Within ωB97M-V//PBE0-D3(BJ), the gas-phase reaction BiH2(NH2) → BiH2 + NH2 (remark: not checked against measurements) is found to have a bond dissociation enthalpy at 298 K of 212.5 kJ/mol, a Gibbs energy change on reaction at 298 K and 1 bar of 170 kJ/mol, a Gibbs energy change on reaction at 500 K and 1 bar of 141 kJ/mol and a Gibbs energy change on reaction at 700 K and 1 bar of 113 kJ/mol. CH₂NH₂(a) → CHNH₂(a) + H(a) on the (110) face of CsCl-prototype RuSi terminated by both Ru and Si was studied in optB88-vdW//rev-vdW-DF2 (remark: not checked against measurements), where its reaction energy for separately adsorbed reactants and products equals 0.34 eV. Within DLPNO-CCSD(T)/CBS//B3LYP-D4 plus ωB97M-V/SMD solvation, the wet chemical oxidation of the Si-Ge bond in SiGe (cluster model SiH₂(GeH₃)-GeH₃) by aqueous H₂O₂ (stepwise oxidative pathway, 1 M etchant, 3 added explicit waters) (remark: this method missed its lab check; in ωB97M-V/SMD it lies below a neighboring minimum, so is no barrier from that side) is found to have a first transition-state Gibbs energy referenced to infinitely separated reactants (silicon–oxygen bond formation and 2 hydrogen transfers, 25 °C) of 113.6 kJ/mol. A surface Ru atom (bonded to H and 9 Ru; level with the adsorbate-free surface's top heavy atom) beside reacted SiMe3(OEt) (split into C4H11OSi (on Ru) and CH3 (on Ru)) on bare (0001)-oriented ruthenium surface (adsorbate coverage of 0.99 per nm²) was studied in PBEsol ΔSCF on r2SCAN+rVV10 geometries (remark: its lab check passed, but had no case like this; other products may be lower), where its Ru 3d5/2 binding energy (referenced to the Fermi level, calibrated to one measured line) equals 279.72 eV and its ΔBE(Ru 3d5/2) vs. the substrate peak equals -0.27 eV. An In atom (bonded to 6 O at 2.11 to 2.30 Å) in non-crystalline In–Ga–Zn oxide with [In]:[Ga]:[Zn] = 2:1:1 (defect-free quenched configuration #4) was studied in r2SCAN with semicore states (remark: such values missed their lab check, which had only other elements; a learned potential made the glass), where its ¹¹⁵In quadrupolar coupling constant C_Q equals 192 MHz. Si on Zn's site in wurtzite ZnO (space group P63mc) (charge +2, no free-carrier scattering, 1e20 defects/cm³, averaged over directions) was studied in PBEsol (partly with r2SCAN force constants) + T-matrix and Boltzmann transport (remark: the same calculation in r2SCAN missed its lab check on dopants that give free carriers; the defect's scattering is probably a little low), where its phonon thermal conductivity at 300 K with defect-induced force-constant changes but no mass difference equals 34.3 W m⁻¹ K⁻¹. Within r2SCAN-D4//ωB97X-D3(BJ), the gas-phase ion-pair dissociation e⁻ + SiF₂I₂ → SiFI₂⁺ + F⁻ + e⁻ (remark: not checked against measurements) is found to have a thermochemical threshold at 0 K of 10.66 eV. Within rev-vdW-DF2, the reaction Al(N(CH3)2)2(EtCp)* → Al(N(CH3)2)(EtCp)* + N(CH3)2* on Al-terminated RuAl(100) is found to have an Al-N separation at the saddle point for the dissociating bond of 3.19 angstrom, a ν_imag of the transition state (magnitude, slab frozen) of 114 cm^-1, a Q_ads^TS (Bader, net) of -1.87 e and a ΔE_ZPE‡ for the forward reaction of -0.04 eV. Within PBEsol on HSE06 geometries, an Alᵢ center in silicon (Si) (charge +2, spin 1/2, about Td symmetry, nucleus: Al with 10 Si at 2.48 to 2.77 Å, part of the defect and with the most spin) (remark: another electronic state than HSE06's; not a gapped ground state in this method) is found to have a quadrupole coupling constant CQ(²⁷Al) of 0.00 MHz and a local spin population from Voronoi analysis of 0.001 electrons. Within r2SCAN + dilute-defect thermodynamics, scandium monosilicide (ScSi) (space group Cmcm, #63) (off-stoichiometric, +0.2 at.% Si) (remark: this method missed its lab check on diffusion in compounds; a lower path may exist) is found to have an apparent c-axis diffusion activation energy at 300 °C, Si antisite–vacancy complex mechanism, formation plus migration of 2.13 eV. An O atom (bonded to 2 Ga and 1 Zn; 2.63 Å from the defect) at interstitial H (charge -1; as a hydroxyl; nearest metals Ga at 2.4 Å, Ga at 2.6 Å, Ga at 2.6 Å, Ga at 2.8 Å and Zn at 2.8 Å) in a-GaZnO (Ga:Zn = 5:1) was studied in r2SCAN (remark: such values missed their lab check; a learned potential made the glass; it may ionize in a larger cell; metals trap two of the electrons, and in HSE06 such forms are almost never as stable as charge +1; includes a lasting rearrangement of the glass), where its NQCC C_Q for ¹⁷O equals 5.33 MHz and its η (EFG) equals 0.19. Within r2SCAN on HSE06 geometries, a W(Si) center in 4H-silicon carbide (4H polytype, charge -1, spin 3/2, on the hexagonal site of Si, about C3v symmetry, nucleus: C with 3 Si at 1.85 to 1.86 Å and 1 W at 2.03 Å, 2.03 Å from the atom with the most spin, mean of 3 alike) is found to have a local spin population from Voronoi analysis of 0.073 electrons. boron nitride (BN) (space group F4̄3m, #216) ([100] tensile deformation with full transverse and shear relaxation) was studied in r2SCAN (remark: past the first instability in r2SCAN), where its tensile Cauchy stress σ at a strain of 27.5% equals 164.0 GPa, its tensile Cauchy stress σ at a strain of 30% equals 171.6 GPa, its tensile Cauchy stress σ at a strain of 32.5% equals 177.8 GPa, its tensile Cauchy stress σ at a strain of 35% equals 182.7 GPa, its tensile Cauchy stress σ at a strain of 37.5% equals 186.3 GPa and its tensile Cauchy stress σ at a strain of 40% equals 188.6 GPa. Within RPBE//rev-vdW-DF2, the reaction COH* → OH* + C* on Ni(111) is found to have a reaction barrier measured from the adsorbed reactant of 1.91 eV. a trimethylindium molecule adsorbed on the bare (111) surface of Cu₂O (undissociated, 0.81 molecules/nm²) was studied in r2SCAN+rVV10 (remark: partly dissociated, with a bond stretched by over 18%; the surface is metastable, as it has a lower form), where its shortest interfacial In-Cu bond, adsorbate In to substrate Cu equals 2.82 angstrom, its shortest interfacial In-O bond, adsorbate In to substrate O equals 2.29 angstrom, its shortest interfacial C-Cu bond, adsorbate C to substrate Cu equals 1.93 angstrom, its largest change in d(In–C) from the free to the adsorbed molecule equals 0.427 angstrom and its largest change in d(C–H) from the free to the adsorbed molecule equals 0.012 angstrom. Within r2SCAN+rVV10, a (001) superlattice of rutile TiO2 and ZrO2 (3 and 1 cation planes in turn, stress-free, space group Imma) (remark: not checked against measurements) is found to have an O character of the VBM of 0.99 and a CBM Ti fraction of 0.93. Within r2SCAN, Cu substituting for Sc at the Σ5 (310)[001] symmetric tilt grain boundary in L12 Al3Sc (substituting for Sc 0.8 Å from the boundary plane, one solute atom per 1.06 nm²) (remark: not checked against measurements; the solute relaxes over 1 Å off that site) is found to have a bulk-to-segregation-site energy difference for the solute, substitutional in bulk Al₃Sc as reference (negative = exothermic segregation) of -1.01 eV. Within r2SCAN+rVV10, interstitial platinum within the layer of free-standing single-layer 1T-PtSe₂ is found to have a lowest-energy charge state for a mid-gap Fermi level of 0.00 e. a free-standing (100) film of 4 cation layers cut from polar orthorhombic (Pca21) HfO2 (polar axis c, with 2 × (O replaced by 2 F) on each face per 25 Å² cell) was studied in HSE06 on r2SCAN+rVV10 geometries (remark: not checked against measurements; the k-mesh can miss a band edge), where its ionisation energy (mean of both faces) equals 10.56 eV, its Eea averaged over the two sides equals 4.18 eV and its theoretical bandgap energy (counting any surface states) equals 6.38 eV. A Ga atom (bonded to 4 O at 1.83 to 1.85 Å) in low-density a-InGaZnO₄ model with ρ = 5.53 g·cm⁻³ (defect-free quenched configuration #4) was studied in HSE06 on r2SCAN geometries (remark: such values missed their lab check; a learned potential made the glass), where its NQCC C_Q for Ga-71 equals 9.0 MHz. Within r2SCAN, a substitutional nitrogen impurity (N_O) in an amorphous oxide of In and Zn in the atomic ratio 1:3 (O site originally coordinated by three Zn at 1.98, 2.03 and 2.04 Å and one In at 2.06 Å) (remark: a learned potential made the glass; not checked against measurements, and a related check on crystals missed; one site in one model) is found to have a charge-state transition level (1+/1-) referenced to the VBM of 0.51 eV. Within optB88-vdW//rev-vdW-DF2, Ir(Me-amd) adsorbed on Ir(111) (Me-amd: N,N'-dimethylacetamidinate) (remark: the same calculation in rev-vdW-DF2 missed its lab check) is found to have a formation energy ΔEf with respect to solid iridium and gaseous CH₄, NH₃ and H₂ of 4.04 eV. a threefold-coordinated Si atom with one dangling bond and three Si neighbours, near the interface between HfO₂ and Si(001) (0.6 Å into the Si from interface 1, the upper (001) face of Si against HfO2, total charge 0, reaction: Si-H → bare Si + H in a nearby bond) was studied in RPBE + transition-state theory with a kT/h prefactor (remark: one path at one site in one model; the same calculation in HSE06 missed its lab check), where its log10(k_forward [s⁻¹]), ZPE included, at 125 °C equals -13.4 and its log10(k_forward [s⁻¹]), ZPE included, at 400 °C equals -2.4. The reaction HCl(g) → HCl(surface, split or whole) on anatase TiO₂(001) bearing 4.7 terminal OH groups per nm², after uptake of 1.6 HCl per nm² (1.28 nm² supercell) was studied in rev-vdW-DF2//r2SCAN+rVV10 (remark: not checked against measurements), where its coverage-averaged reaction energy, 0 → this coverage equals -0.92 eV and its average ΔE of reaction over the coverage range from 0.8 per nm² to the present coverage equals -0.98 eV. interstitial N at the coincidence interface of C54 TiSi2(001) with Si-terminated 3C-SiC(111) (1 solute per 0.59 nm², 3:7 surface-cell coincidence, twist 10.7°, SiC strain 1.6% and 1%, axes set so that a < b < c) was studied in PBEsol (remark: the same calculation in r2SCAN missed its lab check; an idealized interface, with no sites tried inside the SiC), where its change in ideal work of separation per segregant atom, Rice-Wang thermodynamic model, segregant on the TiSi₂ fracture surface (negative if embrittling) equals 0.06 eV. gaseous benzotriazole was studied in PBE0-D3(BJ)//ωB97X-D3(BJ), where its IE_v equals 8.93 eV and its adiabatic ionization potential equals 8.77 eV. Within B2GP-PLYP-D3(BJ)//ωB97X-D3(BJ), the gas-phase dissociation YH2(OH) → YH(OH) + H (remark: not checked against measurements) is found to have a bond dissociation energy at 0 K of 2.91 eV. Within PBE0-D3(BJ)/SMD//B3LYP-D4 with 12 explicit outer waters, CH₃S⁻ binding to [Fe(H₂O)₆]³⁺ in water (giving [Fe(CH₃S)(H₂O)₅]²⁺ + H₂O) (ligand, in any protonation state: methanethiolate) (remark: the same calculation in ωB97M-V/SMD missed its lab check; the method's mean absolute error on like measurements is 2.2 log units; a structure keeps a stray imaginary mode; a ligand is largely a radical, so the oxidation state is only formal) is found to have a base-10 logarithm of the binding constant K at 25 °C of 11.0. A Nᵢ center in gallium arsenide (GaAs) (charge 0, spin 1/2, about C2v symmetry, nucleus: As with 1 N at 1.78 Å and 2 Ga at 2.41 Å, with the most spin) was studied in DD-PBE0 on HSE06 geometries, where its quadrupole coupling constant e²qQ/h of ⁷⁵As equals -89.8 MHz and its local spin population from Voronoi analysis equals 0.616 electrons. Within HISS, an N dangling bond (backed by two Si) near the interface of Si3N4 on the polar faces of GaN (4.8 Å into the amorphous Si3N4 from interface 2, the N face, (000-1), of GaN against Si3N4, total charge 0, reaction: N-H + H′2 → N-H′ + HH′) (remark: one path at one site in one model; not checked against measurements) is found to have a ΔEIS relative to a lone neutral passivated DB and H₂ gas of 0.57 eV and a final-state energy relative to the isolated neutral passivated site and gas-phase H₂ of 0.57 eV. H₂ adsorbed on the clean InP(110) surface (undissociated, 0.68 molecules/nm²) was studied in r2SCAN+rVV10, where its surface preparation energy (distortion to the adsorption geometry) equals 0.00 eV, its adsorbate deformation energy equals 0.00 eV, its adsorbate-slab interaction energy, excluding deformation energies equals -0.10 eV, its nonlocal dispersion contribution to the adsorption energy equals -0.04 eV, its change in zero-point energy upon adsorption equals 0.05 eV and its highest adsorbate harmonic frequency equals 4320 cm^-1. The reaction SiMe3(OMe) → SiMe3* + OMe* (SiMe3(OMe) = methoxytrimethylsilane) on W (110), bare (surface cell area 1.13 nm²) was studied in r2SCAN+rVV10 (remark: this method missed its lab check on barriers), where its activation energy from the adsorbed state equals 0.37 eV and its ETS relative to the separated reactants equals -0.70 eV.